With DFT (r2SCAN), we obtain for Al4 Co5 Fe1 (P4/mmm) (5 GPa) a net moment of 0.55 μB per atom.